Simulation summary

r2SCAN+rVV10 run on ordered W0.5Mo0.5Si2 [Cmmm], (0 1 0) surface, thickness t = 3.9 Å (remark: doubtful: it includes the strain energy of another functional's geometry) finished: surface energy = 2.78 J/m²
GGA-PBE run on GeSe2, neutral Ge monovacancy (V_Ge) in a sheet, supercell of 36 atoms finished: ionization energy = 5.14 eV
GGA-PBEsol run on GeSi11 [Cm], neutral Si monovacancy (V_Si) (site 1 of 11), supercell of 36 atoms finished: largest spin moment on one atom = 0.000 μB
PET-OMat-S (machine-learned potential) run on B1 NaF, Ag substituting for Na (Ag_Na), 1 in every 16 substituted finished: substitution energy = 3.64 eV